At the revPBE level, In3Na5O4 (Pmm2) (+0.5% uniaxial strain along [010]) (remark: doubtful) shows a density of states within about 0.4 eV of the Fermi level of 0.125 states/eV per atom. At the r2SCAN+SOC level, Au2In3Sn (R3m) shows a density of states within about 0.4 eV of the Fermi level of 0.314 states/eV per atom. According to DFT-PBEsol, NbMoN2 (P-6) (-1.5% uniaxial strain along [11-20], other dimensions held) has a density of states within about 0.4 eV of the Fermi level of 0.516 states/eV per atom, an energy relative to the unstrained cell of 3.724 meV/atom and a uniaxial stress, positive in tension of -6.824 GPa. According to AM05, PbRuSe4 (Cmmm) has a density of states within about 0.4 eV of the Fermi level of 1.214 states/eV per atom and a largest spin moment on one atom of 0.006 μB. At the rev-vdW-DF2 level, Ge2InSbTe5 (P-3m1) (+2.4% biaxial (0001) strain at constant perpendicular cell length) shows a density of states within about 0.4 eV of the Fermi level of 0.247 states/eV per atom, an energy relative to the unstrained cell of 9.688 meV/atom and a mean in-plane stress, positive in tension of 2.115 GPa. According to rev-vdW-DF2, K2TlInO2Se2 (Pmm2) (+1.2% shear strain between [100] and [001]) has a density of states within about 0.4 eV of the Fermi level of 0.215 states/eV per atom. At the MS2 level, copper thiochromite (Fd-3m) (starting from the I41/amd structure) shows a density of states within about 0.4 eV of the Fermi level of 0.368 states/eV per atom, a spin polarisation near the Fermi level of 62.45 % and a largest spin moment on one atom of 2.819 μB. At the GFN1-xTB (tight binding) level, TiMo2SnSe8 (C2/m) (remark: doubtful: it relaxed to a cell whose proportions differ from the given one's by over 8%) shows a density of states within about 0.4 eV of the Fermi level of 0.840 states/eV per atom. According to DFT (r2SCAN), Ta5NbN6 (Cm) (-0.5% biaxial strain parallel to (010)) has a density of states within about 0.4 eV of the Fermi level of 0.100 states/eV per atom, an energy relative to the unstrained cell of 1.378 meV/atom and a mean in-plane stress, positive in tension of -3.514 GPa. At the DFT-PBEsol level, HfVO4 (Pc) (-3% biaxial strain in the (001) plane, other dimensions held) shows a density of states within about 0.4 eV of the Fermi level of 0.339 states/eV per atom, a spin polarisation near the Fermi level of 92.80 %, a largest spin moment on one atom of 0.966 μB, an energy relative to the unstrained cell of 31.70 meV/atom and a mean in-plane stress, positive in tension of -16.71 GPa. According to AM05, KCo2In9 (P6/mmm) has a density of states within about 0.4 eV of the Fermi level of 0.347 states/eV per atom. According to DFT-PBEsol, Hf3TiNb2N6 (C2/m) (-3% uniaxial strain along [001]) has a density of states within about 0.4 eV of the Fermi level of 0.356 states/eV per atom. According to DFT-PBEsol, CaHfPd7Hg3 (Pm) has a density of states within about 0.4 eV of the Fermi level of 0.383 states/eV per atom. At the DFT (LDA) level, Mo3ReSe8 (Pmm2) shows a density of states within about 0.4 eV of the Fermi level of 0.236 states/eV per atom. At the DFT (LDA) level, Zn4SO7 (F-43m) shows a density of states within about 0.4 eV of the Fermi level of 0.144 states/eV per atom, a shear modulus (Hill average) of 35.02 GPa, a Young's modulus (Hill average) of 97.61 GPa, an elastic constant C11 of 174.4 GPa, an elastic constant C12 of 142.6 GPa and an elastic constant C44 of 58.96 GPa. At the r2SCAN+rVV10 level, PtNi7Si8 (Cm) shows a density of states within about 0.4 eV of the Fermi level of 0.270 states/eV per atom.